compound, symmetry, theory, enthalpy of mixing ΔH_mix from the R-3 end members KSbO3 and KBiO3 [meV/atom]
K2BiSbO6, R3, GGA-PBE, 1.971